First-principles data

Q: What does HSE06-D3(BJ)//r²SCAN+rVV10 give for a neutral Ga atom on In's site in clean InP (111)A substrate with the (2×2) surface structure (A = 1.80 nm² per surface cell) (remark: r2SCAN+rVV10 missed its lab check)?
A: The segregation energy from the fifth atomic layer to the top atomic layer (negative if favourable) is 0.05 eV and the segregation energy from the fifth atomic layer to the third atomic layer (negative if favourable) is -0.03 eV.